First-principles data

* TiWMoAl [F-43m]: EAM (force field) bulk modulus B 161 GPa
* Ti4Tl3InSn4 [Cm]: PET-OMat-S (machine-learned potential) bulk modulus B 58 GPa
* BaSr2Te3 [C2/c]: MACE-MPA-0 (machine-learned potential) bulk modulus B 32 GPa
* Ti2TaVO8 [Imm2]: MACE-MPA-0 (machine-learned potential) bulk modulus B 195 GPa
* Zr3Ti5Co2Ag6 [I4mm]: MACE-MPA-0 (machine-learned potential) bulk modulus B 109 GPa
* WSeS [Cm]: MACE-MPA-0+D3(BJ) (machine-learned potential) bulk modulus B 60 GPa
* InSeO3F [P-1]: DFT-PBEsol bulk modulus B 46 GPa
* Hf3Zn2 [P4/mmm]: DFT-PBEsol bulk modulus B 123 GPa